{"compound": "tetragonal ordered NaIn₀.₅Ga₀.₅Se₂", "space_group": "I4̄", "system": "P = 1 GPa", "method": "PBEsol", "remark": "doubtful: it relaxed to a cell whose proportions differ from the given one's by over 8%; without LO-TO splitting", "highest phonon wavenumber at q = 0 (without LO–TO splitting) [1/cm]": 258}
{"compound": "NiAs-type MgSe", "space_group": "P63/mmc", "system": "-1.5% biaxial strain in the (0001) plane", "method": "HSE12", "calculated bandgap energy [eV]": 3.57, "measured": "unstrained MgSe (zincblende, F-43m): band gap 4.0 eV"}
{"compound": "FeAs2", "space_group": "Pnnm", "system": "at 4 GPa", "method": "r2SCAN", "polycrystalline shear modulus in the Voigt-Reuss-Hill approximation [GPa]": 134.7, "Young's modulus (Voigt–Reuss–Hill average) [GPa]": 319.8, "Hill-averaged Poisson ratio": 0.187, "longitudinal sound speed in the polycrystalline material [km/s]": 6.701, "speed of sound (shear waves, polycrystal) [km/s]": 4.158}
{"compound": "trigonal BaMgBiH (barium magnesium bismuth hydride)", "space_group": "P3m1", "method": "PBEsol", "static relative permittivity": 17.0}